With HSE06, we obtain for tungsten at the vanadium position (W_V) in Bi4V2O11 (P-1) (1/4 substitution) a calculated gap between filled and empty levels of 2.439 eV and a net spin moment of the cell of 1 μB. With HSE06, we obtain for a neutral W vacancy (next to 6 Se) in W3Se2Te4 (P-6m2) (36-atom cell) (remark: doubtful: the moment doesn't fit the electron count, so bands are partly filled on this k-mesh) a calculated gap between filled and empty levels of 0.000 eV, a net spin moment of the cell of 1.5 μB and a largest spin moment on one atom of 0.183 μB. Calculations on In substituting for Ge (site 1 of 2) in SnGe2Si13 (P-42m) (1 in 4) with DD-PBE0 yield a calculated gap between filled and empty levels of 0.000 eV. Calculations on bismuth at the silicon position (Bi_Si) in MgSiO3 post-perovskite (25% Bi-doped) with DD-r2SCANH yield a calculated gap between filled and empty levels of 3.458 eV, a net spin moment of the cell of 1 μB and a largest spin moment on one atom of 0.461 μB. With r2SCAN+D3(BJ), we obtain for tellurium at the iodine position (Te_I) in Zn2NI (Pnma) (1/8 substitution) a calculated gap between filled and empty levels of 0.796 eV. With r²SCAN, we obtain for a neutral niobium-on-iron antisite defect (Nb_Fe) in LiNbFeSn (F-43m) (32-site supercell) (remark: doubtful: the moment doesn't fit the electron count, so bands are partly filled on this k-mesh) a calculated gap between filled and empty levels of 0.000 eV. Calculations on Hg3Zn2Te5 (C2) with LDA yield a calculated gap between filled and empty levels of 0.027 eV. Calculations on a neutral vacancy on the phosphorus sublattice (V_P) (next to 1 Nb and 5 Ta) in TaNbP2 (Pc) (32-site supercell) with HSE06 yield a calculated gap between filled and empty levels of 0.000 eV. With DD-PBE0, we obtain for strontium at the lanthanum position (Sr_La) (site 1 of 2) in cubic La2O3 (Ia-3) (1/16 substitution) a calculated gap between filled and empty levels of 0.000 eV. Calculations on a neutral As vacancy (site 4 of 4) in RbCdGeAs2 (P-1) (40-atom cell) with AM05 yield a calculated gap between filled and empty levels of 0.000 eV. Calculations on arsenic at the nitrogen position (As_N) (site 6 of 7) in Sc3In2Ga2N7 (R3m) (14.3% As-doped) with r2SCAN+SOC yield a calculated gap between filled and empty levels of 0.000 eV. Calculations on a neutral iodine interstitial (I_i) in SrFeO6I (P312) (27-site supercell) with PBEsol (remark: not the ground state) yield a calculated gap between filled and empty levels of 0.000 eV. Calculations on cobalt at the calcium position (Co_Ca) in cubic pyrochlore Ca2Ta2O7 (1/8 substitution) with r²SCAN yield a calculated gap between filled and empty levels of 1.675 eV. With r²SCAN, we obtain for sulfur at the arsenic position (S_As) (site 2 of 2) in Hg2Ge2PAs3 (C2) (16.7% S-doped) a calculated gap between filled and empty levels of 0.000 eV. With HSE06, we obtain for arsenic at the nitrogen position (As_N) in pyrite-type PdN2 (1/32 substitution) (remark: doubtful: the k-points may have missed a band edge, or a crossing of bands) a calculated gap between filled and empty levels of 0.092 eV. With B3LYP, we obtain for a neutral Ba interstitial in BaIrPtO6 (P312) (27-atom cell) (remark: doubtful: the run may have ended in a false, metastable or unconverged electronic or spin state) a calculated gap between filled and empty levels of 0.000 eV.